According to DFT-r2SCAN, a cadmium substitutional on gold (CdAu) in MgScPtAu (F-43m) (1 in 16) has a substitutional energy of 0.92 eV.
According to M11-L, a selenium substitutional on oxygen (SeO) (site 1 of 2) in Nb<sub>4</sub>O<sub>5</sub> (P4<sub>2</sub>/nmc) (1 in 20) has an average DOS within approximately ±0.4 eV of the Fermi level of 0.352 states/eV per atom.
According to HISS, the (001) surface of TaRh<sub>2</sub> (Cmcm) (7.8 Å film) has an average DOS within approximately ±0.2 eV of the Fermi level of 0.490 states/eV per atom.
At the HSEsol level, the (100) surface of Ba2As (I4/mmm) (4.9 Å film) shows a vacuum work function of 2.19 eV.
According to DFT-HSE06, a (100) film of Zr<sub>2</sub>PdH<sub>2</sub> (about 8 Å thick, with O for the outermost H) has a calculated E<sub>g</sub> of 0.00 eV.
At the DFT-r2SCAN level, the (110) surface of Sc<sub>3</sub>Ni<sub>2</sub>Ga (P4/mmm) (9.0 Å film) shows a specific surface energy of 1.37 J/m2.
At the DFT-r2SCAN level, the (010) surface of MnAlSi (Pnma) (7.6 Å film) (remark: doubtful) shows a net magnetic moment μ of 0.36 μB/atom.
At the BEEF-vdW level, a neutral germanium-on-tin antisite (GeSn) in SnGe<sub>11</sub> (R3) (48-atom cell) shows an average DOS within approximately ±0.4 eV of the Fermi level of 0.056 states/eV per atom.
At the r²SCAN+SOC level, the (11-20) surface of TaMo<sub>2</sub>C (P6<sub>3</sub>/mmc) (7.5 Å film) shows an average DOS within approximately ±0.2 eV of the Fermi level of 0.770 states/eV per atom.
At the DFT-HSE06 level, a (001) film of Hf2IrPd (about 9 Å thick (on the ordered crystal's own axes)) shows an average DOS within approximately ±0.2 eV of the Fermi level of 0.532 states/eV per atom.
At the DFT-HSE06 level, a sulfur substitutional on oxygen (SO) (site 1 of 3) in keatite (SiO<sub>2</sub>) (P4<sub>3</sub>2<sub>1</sub>2) (1 in 24) shows a length of lattice vector a of 7.503 Å, a cell parameter along the c axis of 9.098 Å, an average distance from the impurity site to the 2 nearest atoms of 2.103 Å and an atomic volume change ΔΩ/Ω<sub>0</sub> of 0.158 %.
According to PET-OMat-S (machine-learned potential), HfZrZn<sub>2</sub>Ga<sub>4</sub> (I4/mmm) has a G<sub>Hill</sub> of 54.17 GPa, a Hill-averaged Young's modulus of 137.5 GPa, a highest Γ-point phonon frequency of the simulation cell of 245.4 cm⁻¹, a ΔH<sub>mix</sub> relative to ZrZnGa<sub>2</sub> (P4/mmm) and HfZnGa<sub>2</sub> (P4/mmm) of 0.479 meV atom⁻¹, a Hill-averaged Poisson ratio of 0.269 and a longitudinal sound velocity v<sub>l</sub> (polycrystalline) of 4.523 km/s.
At the optB88-vdW level, the (100) surface of LaIrSn3 (I4mm) (9.5 Å film) (remark: doubtful) shows an average DOS within approximately ±0.2 eV of the Fermi level of 0.462 states/eV per atom.
At the PET-OMat-S (machine-learned potential) level, a neutral aluminum vacancy defect (VAl) in Ag<sub>2</sub>CuAl (P2/m) (32-atom cell, from the pure elements) shows a defect formation enthalpy ΔH<sub>f</sub> of 1.06 eV.
According to AM05, the (101) surface of RhNi<sub>2</sub>Zn<sub>3</sub> (P4/mmm) (8.3 Å film) (remark: doubtful: it includes the strain energy of another functional's geometry) has a specific surface energy of 2.61 J/m2.
According to M08-HX, Ca2Ti3PbO10 (P-1) has a calculated E<sub>g</sub> of 7.10 eV.
According to HSE12, TiCoAl (Cmcm) has an average DOS within approximately ±0.2 eV of the Fermi level of 0.201 states/eV per atom.
According to vdW-DF-cx, the (100) surface of Ag2B2SSe3 (C2) (4.5 Å film) has a VBM depth below vacuum of 5.31 eV.
According to HSE06+D3(BJ), a neutral selenium vacancy defect (VSe) (next to 3 Cu and 1 Hf) in Cu<sub>2</sub>HfSe<sub>3</sub> (P2<sub>1</sub>/m) (24-atom cell, from the pure elements) (remark: doubtful: it includes the strain energy of another functional's geometry) has a defect formation enthalpy ΔH<sub>f</sub> of 3.76 eV.
At the r²SCAN+D3(BJ) level, the (100) surface of La2Ag2O5 (C2/m) (18.4 Å film) (remark: doubtful) shows a vacuum work function of 4.83 eV.
At the rMS-RPBEl level, Rh<sub>5</sub>SiGe<sub>2</sub> (Pmc2<sub>1</sub>) shows an average DOS within approximately ±0.4 eV of the Fermi level of 0.495 states/eV per atom.
At the DFT-r2SCAN level, the (11-20) surface of Cd<sub>3</sub>ZnS<sub>3</sub>Te (P3m1) (4.1 Å film) shows a VBM depth below vacuum of 6.24 eV.
At the HSE06+D3 level, a sheet of trigonal Li₂PdI₆ (No. 162) (thickness 1 layer) shows a calculated minimum direct band gap of 1.650 eV.
At the PBEsol+DMFT level, SrRu<sub>2</sub>O<sub>6</sub> (P-31m) shows a largest long-lived d-shell local moment in the paramagnetic state of 0.789 Bohr magnetons and a largest equal-time local magnetic moment of any d shell of 1.855 Bohr magnetons.
According to DFT-PBEsol, the (100) surface of Sr<sub>5</sub>Se<sub>4</sub>Te (I4/m) (19.9 Å film) has a calculated E<sub>g</sub> of 1.82 eV.
According to DFT-HSE06, a lanthanum substitutional on hafnium (LaHf) (6-fold site) in Ca<sub>4</sub>Hf<sub>4</sub>O<sub>11</sub> (Pm) (1 in 8) has a calculated largest energy gap near the Fermi level of 2.824 eV, a calculated E<sub>gap</sub> (HOMO-LUMO) of 1.388 eV, a net μ<sub>spin</sub> per cell of 1 Bohr magnetons and a highest spin magnetic moment among all atomic sites of 0.034 Bohr magnetons.
According to WC, a calcium substitutional on lanthanum (CaLa) in La<sub>2</sub>Rh<sub>3</sub>AuSb<sub>4</sub> (C222) (1 in 6) has an average DOS within approximately ±0.4 eV of the Fermi level of 0.525 states/eV per atom.
According to PET-OMat-S (machine-learned potential), a neutral carbon interstitial defect (C<sub>i</sub>) in MoCo<sub>2</sub>Al (P4/mmm) (32-atom cell, from the pure elements) has a defect formation enthalpy ΔH<sub>f</sub> of 0.42 eV.
According to DFT (LDA), the (010) surface of BiSO<sub>3</sub>F (P2<sub>1</sub>/m) (7.1 Å film) has a VBM depth below vacuum of 6.28 eV.
At the DFT-PBEsol level, CoGa<sub>2</sub>Al<sub>6</sub> (P-62m) shows an average DOS within approximately ±0.2 eV of the Fermi level of 0.265 states/eV per atom, a G<sub>Hill</sub> of 47.52 GPa, a Hill-averaged Young's modulus of 121.0 GPa, a C<sub>11</sub> of 175.7 GPa, a C<sub>12</sub> of 53.04 GPa and a C<sub>13</sub> of 62.83 GPa.
According to DFT-HSE06, CaPtO<sub>3</sub> (P6<sub>3</sub>22) has a density of 6.833 g/cm^3, a mean distance to the closest neighbouring atom of 2.092 Å, a length of lattice vector a of 5.396 Å, a cell parameter along the c axis of 5.459 Å and a mean separation ⟨d⟩ between platinum and its 6 closest neighbors of 2.015 Å.
According to HLE17, zinc-blende GaN (F-43m) has a calculated E<sub>g</sub> of 2.30 eV. Experimentally, GaN (F-43m) has a band gap of 3.3 eV (zincblende, 0 K).